Calculated properties

rev-vdW-DF2 gives CH₃CH₂O coadsorbed with acac on Ir(111) (acac preadsorbed at 3.1 nm⁻²) (1.61 nm² cell, acac: acetylacetonate) (remark: this method missed its lab check on clean surfaces; the layer has a lower arrangement that the search missed; the search may have missed a lower arrangement of the layer) a formation energy (against CH4(g), H2O(g) and H2(g)) of 2.01 eV.
HSE06 predicts that an O vacancy near the nitrided SiO₂/Si(001) interface (1.1 Å inside amorphous SiO₂ from interface 1, site with 2 bonds to Si, EF set at EV of Si, exchange with O₂ molecules) (remark: one site in one model; not checked against measurements) has a formation energy (charge +2) of 7.96 eV, a formation energy (charge +1) of 7.71 eV and a formation energy (charge 0) of 5.33 eV.
r2SCAN+rVV10//rev-vdW-DF2 gives Mo(HCl)(NH₂)Cl₄ bound to the (001) face of β-Mo₂N terminated by both molybdenum and nitrogen (remark: the same calculation in rev-vdW-DF2 missed its lab check; may include the slab's own magnetism; some starts fell apart, so it may be short-lived) a formation energy (against Mo(s), HCl(g), NH3(g) and H2(g)) of -6.59 eV.
HISS predicts that a single Si vacancy in the near-interface region of HfO₂ on (001)-oriented Si (1.6 Å into the Si from interface 2, the lower (001) face of Si against HfO2, at a site bonded to 4 Si, Fermi level at the VBM of Si, against Si) (remark: one site in one model; the defect moves or rebonds away from this site; includes a wider rearrangement of the stack; not converged with the cell's size; not checked against measurements) has a formation energy (charge +2) of 0.93 eV and a formation energy (charge +1) of 1.36 eV.
optB88-vdW//rev-vdW-DF2 predicts that CF2C(O)CC(CF)O adsorbed on Al/Cu-terminated η2-CuAl(001) (axes b < c < a) (remark: the same calculation in rev-vdW-DF2 missed its lab check; some starts fell apart, so it may be short-lived) has a formation energy (against H2O(g), CH4(g), HF(g) and H2(g)) of 8.11 eV.
HISS predicts that vacant O site near the boundary between non-crystalline ZrO₂ and non-crystalline SiO₂ (2.0 Å into a-ZrO₂ from interface 2, 3 Zr neighbors, EF = E_VBM(a-ZrO₂), O₂ molecule reference) (remark: one site in one model; not checked against measurements) has a formation energy (charge 0) of 6.16 eV.
r2SCAN+rVV10//rev-vdW-DF2 predicts that cyclo[CCHCHCHCHCH] adsorbed on Ru/Si-terminated CsCl-type RuSi(110) precovered with 14.4 Si per nm² (0.97 nm² cell) (remark: the same calculation in rev-vdW-DF2 missed its lab check on clean surfaces; the surface itself rearranges) has a formation energy (against CH4(g) and H2(g)) of 6.98 eV and a change in adsorption energy from the clean surface (positive if weaker) of -0.04 eV.
optB88-vdW//rev-vdW-DF2 predicts that adsorbed CH₃C(CH)(CH₃)NH₂ on W(110) (remark: the same calculation in rev-vdW-DF2 missed its lab check) has a formation energy (against CH4(g), NH3(g) and H2(g)) of 1.31 eV.
DD-PBE0 gives interstitial O in amorphous In-Ga-Zn-O with an In:Ga:Zn atomic ratio of 2:1:3 (at a site where it rests at charge 0 as a peroxide ion, with O bonded to Zn at 1.95 Å, Zn at 2.13 Å, In at 2.24 Å, and O bonded to Zn at 2.02 Å, Ga at 2.16 Å, Zn at 2.47 Å, Fermi level at the conduction band minimum, against ½O2) (remark: a learned potential made the glass; not checked against measurements, and a related check on crystals missed; a single hole may be bound too weakly; one site in one model; a lower form of another sort isn't counted) a formation energy (charge -1) of 0.37 eV.
r2SCAN+rVV10//rev-vdW-DF2 predicts that Al(CH₃)₂ adsorbed on the Al/Cu-terminated (101) surface of θ-CuAl₂ (remark: the same calculation in rev-vdW-DF2 missed its lab check) has a formation energy (against Al(s), CH4(g) and H2(g)) of 0.55 eV.
r2SCAN+rVV10//rev-vdW-DF2 gives CH₃CH on the mixed aluminum/ruthenium-terminated RuAl (110) surface (remark: the same calculation in rev-vdW-DF2 missed its lab check; some starts fell apart, so it may be short-lived; the slab's lower magnetic state isn't used) a formation energy (against CH4(g) and H2(g)) of 1.13 eV.
HISS gives a near-interface interstitial H atom in the pseudomorphic In₀.₅Ga₀.₅As-on-InP(001) stack (3.4 Å into the InP from interface 1, bonded to 1 P at charge +1, bonded to 1 In at charge -1, Fermi level at the VBM of In0.5Ga0.5As, against H2 molecules) (remark: one site in one model; not checked against measurements) a formation energy (charge 0) of 1.79 eV.
HISS gives interstitial O in amorphous In-Ga-Zn-O with an In:Ga:Zn atomic ratio of 3:2:1 (at a site where it rests at charge 0 as a peroxide ion, with O bonded to In at 2.28 Å, In at 2.43 Å, In at 2.49 Å, and O bonded to In at 2.14 Å, In at 2.20 Å, In at 2.43 Å, Fermi level at the conduction band minimum, against ½O2) (remark: a learned potential made the glass; not checked against measurements, and a related check on crystals missed; a single hole may be bound too weakly; one site in one model; a lower form of another sort isn't counted) a formation energy (charge -1) of -0.50 eV.
rev-vdW-DF2 predicts that adsorbed CHCHCCHCHC on Rh(100) (remark: this method missed its lab check) has a formation energy (against CH4(g) and H2(g)) of 5.09 eV.
r2SCAN gives interstitial Si near the interface of SiO2 on Si3N4 (1.8 Å into the amorphous SiO2 from interface 1, bonded to 1 N + 2 O + 1 Si at charge +2, bonded to 2 O + 2 Si at charge 0, Fermi level at the VBM of amorphous Si3N4, against Si) (remark: one site in one model; not checked against measurements) a formation energy (charge +1) of 1.20 eV.
r2SCAN predicts that one H sitting in an O vacancy of amorphous In-Ta oxide having In:Ta = 5:1 (mean across sites, EF at CBM, reservoirs ½O₂ and ½H₂) (remark: a learned potential made the glass; not checked against measurements; single trapped electrons weren't searched, and may be lower in hybrids) has a formation energy (charge +1) of 3.28 eV.
HSE06 gives F_i in amorphous InGaZnO₄ generated with a cooling rate of 270 K/ps (site where it relaxes to a fluoride ion in charge state -1, F coordinated to two In atoms at 2.09 and 2.26 Å, EF at the CBM, relative to ½F₂) (remark: a learned potential made the glass; not checked against measurements; one site in one model) a formation energy (charge -1) of -3.71 eV.
rev-vdW-DF2 predicts that CH₂C adsorbed on Al-terminated D023-ZrAl₃(110) (remark: this method missed its lab check) has a formation energy (against CH4(g) and H2(g)) of 2.23 eV.
r2SCAN+rVV10//rev-vdW-DF2 gives Hf(NH₃)Br₂ on the mixed hafnium/nitrogen-terminated HfN (100) surface (remark: the same calculation in rev-vdW-DF2 missed its lab check) a formation energy (against Hf(s), HBr(g), NH3(g) and H2(g)) of -5.90 eV.
HSE06 gives a single Si vacancy in the near-interface region of Si₄O₅N₂ on (001)-oriented Si (site coordinated to 4 Si in the Si layer, 7.7 Å from interface 1, Fermi level at the top of the Si valence band, with respect to elemental Si) (remark: one site in one model; a broken-symmetry spin state; not checked against measurements) a formation energy (charge 0) of 3.94 eV.
rev-vdW-DF2 predicts that CHOH adsorbed on Ru(10-15) precovered with 5.9 C2H5 per nm² (1.35 nm² cell) (remark: this method missed its lab check on clean surfaces; the layer rearranges into a higher form than its reference, and a lower one may exist; the layer has a lower arrangement that the search missed; the search may have missed a lower arrangement of the layer) has a formation energy (against CH4(g), H2O(g) and H2(g)) of 1.26 eV and a change in adsorption energy from the clean surface (positive if weaker) of 0.41 eV.
r2SCAN+rVV10//rev-vdW-DF2 predicts that CH adsorbed on Al-terminated NiAl(100) (remark: the same calculation in rev-vdW-DF2 missed its lab check) has a formation energy (against CH4(g) and H2(g)) of 0.72 eV.
r2SCAN predicts that substitutional W on an In site near the amorphous HfO₂/amorphous In₃GaZn₂O₈ interface (0.7 Å into the amorphous In3GaZn2O8 from interface 2, at a site bonded to 6 O, Fermi level at the VBM of amorphous In3GaZn2O8, against bcc W and tetragonal In) (remark: one site in one model; includes a wider rearrangement of the stack; not converged with the cell's size; not checked against measurements) has a formation energy (charge +3) of -6.17 eV.
rev-vdW-DF2 gives N(CH₃)₂/Si-terminated NbSi₂(101̄2) with an N precoverage of 5.9 nm⁻² (supercell area of 1.53 nm²) (remark: this method missed its lab check on clean surfaces; the surface itself rearranges; the layer has a lower arrangement that the search missed) a formation energy (against CH4(g), NH3(g) and H2(g)) of 0.53 eV and a change in adsorption energy from the clean surface (positive if weaker) of -0.01 eV.